First-principles data

r2SCAN run on amorphous ternary oxide containing indium and gallium in a mole ratio of 2 to 1, In atom (bonded to 5 O and 1 H; to 6 O without the defect; 2.33 Å from the defect) at an O vacancy holding one H (charge +1; as H on metal; the missing O was bonded to 4 In; nearest metals In at 2.2 Å, In at 2.2 Å, In at 2.4 Å, In at 2.6 Å and In at 3.6 Å) (remark: not checked against measurements; a learned potential made the glass; without the cell's charged background, about 0.2 eV higher per unit of positive charge; with the core hole its sign may differ) finished: initial-state In 1s binding-energy shift (relative to its element's mean in the defect-free film) = 0.54 eV, initial-state In 1s binding-energy shift (relative to the same atom without the defect) = 0.50 eV